DFT results

At the HSE06@PBE level, Al1 In2 Sb3 in C2221 shows a calculated electronic band gap of 0.78 eV.